1. tetragonal SnPt<sub>2</sub>ZnSr [I-4m2]: DFT (LDA) density of states within about 0.2 eV of the Fermi energy 0.442 states/eV per atom
2. tetragonal SnCd<sub>2</sub>LaGe [I4mm], at the lattice parameters of LaAg<sub>2</sub>SnGe: r²SCAN+SOC density of states within about 0.2 eV of the Fermi energy 0.398 states/eV per atom
3. orthorhombic PdWNbZr [Immm], ε_[010] = -1%, uniaxial: OFR2 density of states within about 0.2 eV of the Fermi energy 0.771 states/eV per atom
4. tetragonal Au<sub>2</sub>CaP<sub>4</sub> [I4/mmm]: vdW-DF3-opt1 density of states within about 0.2 eV of the Fermi energy 0.349 states/eV per atom
5. Hf2ZrS4Te2 [P3m1]: r²SCAN+rVV10 density of states within about 0.2 eV of the Fermi energy 0.199 states/eV per atom
6. orthorhombic NiZrHfSi3 [Amm2], on the lattice of HfTiNiSi3: hybrid DFT (HSE06) density of states within about 0.2 eV of the Fermi energy 0.434 states/eV per atom
7. cubic Al<sub>4</sub>TaY [F-43m]: SCAN density of states within about 0.2 eV of the Fermi energy 0.280 states/eV per atom
8. tetragonal AlIn<sub>2</sub>Ir<sub>3</sub> [P4/mmm]: hybrid DFT (HSE06) density of states within about 0.2 eV of the Fermi energy 0.246 states/eV per atom
9. PdAgC2 [R-3m]: DFT (LDA) density of states within about 0.2 eV of the Fermi energy 0.491 states/eV per atom, avg. Fermi velocity v<sub>F</sub> 3.717 10⁵ m/s
10. A15 IrTi<sub>3</sub>, under biaxial strain of +3.6% in the (001) plane: DFT (LDA) density of states within about 0.2 eV of the Fermi energy 1.144 states/eV per atom, ΔE vs. the undeformed cell 11.84 meV/atom, half-trace of the in-plane stress tensor (compression negative) 4.406 GPa
11. trigonal Ir<sub>2</sub>HfSc<sub>2</sub> [P-3m1], ε_[11-20] = +1.5%, uniaxial: BLYP density of states within about 0.2 eV of the Fermi energy 0.620 states/eV per atom, ΔE vs. the undeformed cell 1.607 meV/atom, stress along the uniaxial loading direction (positive for tension) 1.672 GPa
12. monoclinic CdInAs<sub>2</sub> [P2/m]: HSE03 density of states within about 0.2 eV of the Fermi energy 0.351 states/eV per atom, avg. Fermi velocity v<sub>F</sub> 7.513 10⁵ m/s
13. tetragonal VHfGe [P4/nmm]: WC density of states within about 0.2 eV of the Fermi energy 0.421 states/eV per atom
14. tetragonal PtIr<sub>3</sub>Ge<sub>4</sub> [P4/mmm]: hybrid DFT (HSE06) density of states within about 0.2 eV of the Fermi energy 0.458 states/eV per atom
15. trigonal CuCo<sub>2</sub>Nb<sub>3</sub> [P-3m1], ε_[11-20] = +2%, uniaxial: AM05 density of states within about 0.2 eV of the Fermi energy 0.877 states/eV per atom, ΔE vs. the undeformed cell 3.466 meV/atom, stress along the uniaxial loading direction (positive for tension) 4.011 GPa
16. tetragonal TaZr<sub>4</sub>ScSi<sub>4</sub> [P4/m]: r²SCAN+SOC density of states within about 0.2 eV of the Fermi energy 0.733 states/eV per atom